First-principles data

Compound & Space group & Case & Method & Remark & CBM effective mass [mₑ] \\
\hline
Al$_2$In$_3$P$_4$As & R3m & - & SOGGA11 & - & 0.31 \\
ordered GaP$_{0.6}$As$_{0.4}$ & C2 & (010)-plane biaxial strain: -3% & GGA-PBEsol & - & 0.30 \\
TaK$_3$Se$_3$Te & Cmc2$_1$ & - & DFT-LDA & - & 0.98 \\
CrLiKO$_4$ & I$\bar{4}$ & (001)-plane biaxial strain: +1% & HSE & - & 3.78 \\
CH$_4$N$_2$Te & Pnma & - & PBEsol+D3(BJ) & - & 1.22 \\
Cs2AgBr7 & I4/mmm & - & HSE & - & 0.38 \\
SnMgCs$_2$S$_4$ & I$\bar{4}$2m & - & HSE & - & 0.39 \\
Al4Si3GeO14 & R-3m & - & r²SCAN & - & 0.50 \\
Al$_3$GaB$_2$N$_6$ & P3m1 & under an applied pressure of 10 GPa & optB88-vdW & doubtful & 0.71 \\
SnTi$_2$Zn$_2$O$_8$ & C2/m & - & GGA-PBEsol & - & 0.88 \\
C$_2$Cl$_4$N$_3$P & Cmcm & under an applied pressure of 2 GPa & r²SCAN+rVV10 & - & 2.94 \\
K$_3$SF & Pm$\bar{3}$m & - & SCAN & - & 0.35 \\